[PBEsol on HSE06 geometries] cubic yttrium(III) oxide, Co_{Y} center, charge -2, spin 1, on the Y site with 6 O at a mean 2.28 Å, about C1 symmetry, nucleus: Y with 6 O at 2.23 to 2.36 Å, 3.27 Å from the atom with the most spin (remark: hardly checked against measurements for such a metal; the isotropic part lacks core polarization): isotropic hyperfine constant a of yttrium-89 = 2.31 MHz, Y-89 axial HFCC b (A∥ = a_iso + 2b) = 0.21 MHz